DFT results

crystal	symmetry	case	theory	remark	result
monoclinic ZrO$_2$	P2$_1$/c, #14	Ga replacing Zr, total spin moment of 3 μB in the +2 charge state and 2 μB in the +1 charge state	r²SCAN	the same atoms are lower as another defect; one charge would lose its carrier to a band; the host also self-traps holes; such energies were too low in their lab check	vertical optical transition energy for hole ionization at q = +2 0.42 eV
a-InZnO (In:Zn = 5:1)	-	O atom (neighbours In at 2.10 Å (which has 6 O), In at 2.19 Å (6 O), In at 2.29 Å (6 O), In at 2.39 Å (6 O)), quenched, defect-free, sample ID 6, 1 eV broadening applied, energy calibrant: measured ZnO peak	LAK with a full core hole on r²SCAN geometries	such values missed their lab check; a learned potential made the glass	O K-edge XAS peak position (5th of 5 peaks) 544.1 eV
Rh(100) with adsorbed RhCl(CO)$_2$	-	-	optB88-vdW//rev-vdW-DF2	the same calculation in rev-vdW-DF2 missed its lab check on binding energies; some starts fell apart, so it may be short-lived	ΔG of adsorption at 200 °C and a pressure of 10 Pa, harmonic adsorbate model -2.62 eV; ΔG of adsorption at 300 °C and a pressure of 10 Pa, harmonic adsorbate model -2.34 eV; ΔG of adsorption at 400 °C and a pressure of 10 Pa, harmonic adsorbate model -2.07 eV
defect complex V_O + 2 F near the heterointerface of a monoclinic HfO$_2$(001) film on amorphous SiO$_2$	-	a-SiO$_2$ side of interface 1, d = 6.2 Å	r²SCAN	one site in one model; not checked against measurements	binding energy of 2 F relative to free atoms (positive = bound), in charge state 0 before and after 10.74 eV; binding energy (positive if bound) relative to 2 free F atoms (Fermi level at mid-gap of monoclinic HfO2) 10.74 eV; binding energy (positive if bound) relative to 2 free F atoms (Fermi level at the CBM of monoclinic HfO2) 10.74 eV